Compound & Space group & Case & Theory & Remark & Result & measured \\
\hline
Ge3SiW2 & No. 38 & - & PBE+SOC & doubtful: it includes the strain energy of another functional's geometry & energy of formation 0.01 eV per atom & - \\
Mo3S8Ta & No. 44 & [010] axis strained uniaxially by +0.5% & r2SCAN+rVV10 & - & density of states within about 0.4 eV of the Fermi level 0.216 states/eV per atom & - \\
MoO3 (molybdenum(VI) oxide) & - & two-dimensional crystal, biaxial in-plane strain ε = -1.5% & PBEsol & doubtful & mean electron mass 0.47 electron masses & - \\
Pb2ZrTiO6 (PZT 50/50) & No. 123 & - & HSE06 & - & theoretical smallest direct gap 2.853 eV & - \\
ScNbO4 & P-4m2 & - & PET-OMAD-S (machine-learned potential) & - & volume 10.4 Å³ per atom & - \\
SiC (silicon carbide) & No. 25 & (100) biaxial strain, ε = +4.5% & PBEsol & - & lattice constant a 2.719 Å; lattice constant b 10.44 Å; lattice constant c 4.723 Å; density 2.979 g/cm³; mean distance to the nearest neighbour 1.809 Å; shortest distance from Si to its first shell of neighbours 1.832 Å & unstrained SiC (phase not stated): density = 3.21 g/cm³ (pore-free) \\
AlN & P63/mmc & started as NiAs type & PET-OMat-S (machine-learned potential) & - & energy relative to the P63/mmc structure 219.3 meV/atom & - \\
Br7ITaY & No. 1 & - & SevenNet-l3i5+D3(BJ) (machine-learned potential) & - & energy of formation -1.43 eV per atom & - \\
Co3Fe & No. 164 & - & PBE & doubtful & density of states within about 0.2 eV of the Fermi level 1.109 states/eV per atom & - \\
Au2COTi & No. 38 & - & PBEsol & - & volume 15.0 Å³ per atom & - \\
SSeV & - & two-dimensional crystal, using the MoSSe cell parameters & MS2 & - & electron affinity 5.52 eV & - \\
Mn3Ni & No. 221 & - & PET-OMat-S (machine-learned potential) & not the ground state & volume 11.3 Å³ per atom & - \\
Al3RuTi4 & No. 229 & - & PBEsol & - & energy of formation -0.36 eV per atom & - \\
CuCrAsI & R3m & - & PBE & - & density of states within about 0.2 eV of the Fermi level 0.192 states/eV per atom; mean Fermi velocity 2.060 10⁵ m/s; spin polarisation near the Fermi level 99.84 %; largest spin moment on one atom 3.120 μB & - \\
AuO2 & Fmmm & +3% biaxial strain in the (001) plane & rev-vdW-DF2 & - & density of states within about 0.2 eV of the Fermi level 0.868 states/eV per atom; mean Fermi velocity 2.335 10⁵ m/s; energy relative to the unstrained cell 14.58 meV/atom; mean in-plane stress, positive in tension 4.755 GPa & - \\
GeN4Si2 & No. 6 & [001] axis strained uniaxially by +0.8% & PBEsol & - & hole mass (harmonic mean over directions) 1.181 m_e; energy relative to the unstrained cell 0.559 meV/atom; uniaxial stress, positive in tension 2.124 GPa & - \\
TlI-type silver(I) chloride & - & - & HSE06@PBE & - & theoretical band gap 1.79 eV & AgCl (rock-salt, Fm-3m): band gap = 3.2 eV (300 K, indirect) \\
S8VW3 & No. 187 & (0001) biaxial strain, ε = -1.5% & PBE+D3(BJ) & - & volume 16.7 Å³ per atom & - \\
NbO8TaY2 & No. 5 & (010)-plane biaxial strain: +2.25%, cell clamped out of plane & MACE-MPA-0 (machine-learned potential) & - & energy relative to the unstrained cell 14.15 meV/atom; mean in-plane stress, positive in tension 7.427 GPa & - \\
Be (beryllium) & No. 194 & (0001)-plane biaxial strain: +1.6%, cell clamped out of plane & PBEsol & without LO-TO splitting & top optical phonon 687 cm⁻¹ & - \\
Al7GaN8 & No. 8 & - & PBEsol & - & theoretical band gap 3.76 eV & - \\
MoN4Nb2Zr & No. 10 & [010] axis strained uniaxially by -1.6% & PBEsol & - & density of states within about 0.2 eV of the Fermi level 0.279 states/eV per atom; energy relative to the unstrained cell 3.205 meV/atom; uniaxial stress, positive in tension -5.895 GPa & - \\
AsGa4P2Sb & No. 38 & ε = +3% along [100], all other strain components zero & r2SCAN & - & mean distance to the nearest neighbour 2.441 Å; shortest distance from Sb to its first shell of neighbours 2.584 Å; longest distance from Sb to its first shell of neighbours 2.586 Å & - \\
Li2NiO4Zr & No. 12 & [010] axis strained uniaxially by -0.8% & PBE & - & volume 10.0 Å³ per atom & - \\
N8Nb7Ta & No. 25 & [010] axis strained uniaxially by +3% & r2SCAN & - & lattice constant a 2.951 Å; lattice constant b 5.759 Å; lattice constant c 10.22 Å; density 9.016 g/cm³; mean distance to the nearest neighbour 2.226 Å; shortest distance from Ta to its first shell of neighbours 2.214 Å & - \\
BaCdAsF & P4/nmm & - & PET-MAD-S 1.6 (machine-learned potential) & - & volume 23.5 Å³ per atom & - \\
InLiO & No. 123 & (001) biaxial strain, ε = +1% & PBEsol & - & volume 13.4 Å³ per atom & - \\
CSi9 & No. 8 & - & GFN1-xTB (tight binding) & without LO-TO splitting & top optical phonon 576 cm⁻¹ & - \\
TaV2MoO6 & R3 & - & CHGNet 0.3.0 (machine-learned potential) & doubtful: it relaxed to a cell whose proportions differ from the given one's by over 8% & elastic constant C44 34.66 GPa; Poisson's ratio (Hill average) 0.371; longitudinal speed of sound in a polycrystal 4.630 km/s; transverse speed of sound in a polycrystal 2.098 km/s; elastic Debye temperature 307.3 K & - \\
KNbCl6 & F-43m & - & PBE+D3(BJ) & doubtful & hole mass (harmonic mean over directions) 1.602 m_e & - \\
Al2LaO6Sc & No. 44 & [001] axis strained uniaxially by +0.5% & r2SCAN & - & lattice constant a 5.296 Å; lattice constant b 7.401 Å; lattice constant c 5.253 Å; density 5.385 g/cm³; mean distance to the nearest neighbour 1.962 Å; shortest distance from Al to its first shell of neighbours 1.870 Å & - \\
Ag3O2Rb & No. 164 & - & PBE & - & elastic constant C44 0.89 GPa & - \\